DFT results

Q: What does LAK give for GaPtCa (space group Pnma, No. 62) (crystal structure from r2SCAN, cell edges b, a, c in order of increasing length)?
A: The ρ₀λ product along a (constant mean free path approximation) is 14.8 ×10⁻¹⁶ Ω m², the product of bulk resistivity and electron mean free path for current along b, with constant mean free path is 10.5 ×10⁻¹⁶ Ω m², the resistivity–mean free path product for transport along c, constant-λ approximation is 23.4 ×10⁻¹⁶ Ω m² and the resistivity times electron mean free path (same λ for all states, from the directional mean of the conductivity) is 14.6 ×10⁻¹⁶ Ω m².